Calculated properties

gas-phase conversion of Ru(OH)Cl3 to Ru(OH)2Cl2 via protonolysis by H2O with release of HCl by ωB97M-V//ωB97X-D3(BJ) -> Eckart tunneling factor at the highest transition state (100 °C) 1, Eckart tunneling factor at the highest transition state (200 °C) 1, Eckart tunneling factor at the highest transition state (300 °C) 1, Eckart tunneling factor at the highest transition state (400 °C) 1
gaseous TaCl4(NHMe), name: tetrachloro(methylamido)tantalum by binary-encounter-Bethe (BEB) theory on G0W0 levels//ωB97X-D3(BJ) (remark: not checked against measurements) -> peak total electron-impact ionization cross section 23.6 Å², electron energy at the peak of the ionization cross section 70 eV
monoclinic Al7 In1 N8 in Cm, Pd(In), ordered structure, atoms exchanged with the bulk elements by r²SCAN with HSE06 band edges (remark: not checked against measurements) -> formation energy with Fermi level in mid gap 3.63 eV, most stable charge with Fermi level in mid gap 0.00 e
antipolar o-HfO2 (Pbca) with 6.25% Li cation substitution compensated by 4.69% vacancies on the O sublattice, zero external stress, random alloy modelled by one Hf30Li2O61 SQS by DFT (LDA) (remark: not checked against measurements) -> energy relative to the polar Pca21 phase -8.8 meV per formula unit